Simulation summary

At the SevenNet-l3i5 (machine-learned potential) level, CuNiSn₄ (space group R-3m) shows an energy of formation of -0.1 eV per atom.
At the PBEsol+D3(BJ) level, CaF₆Te (space group C2/m) (remark: doubtful: it includes the strain energy of another functional's geometry) shows an energy of formation of -2.8 eV per atom.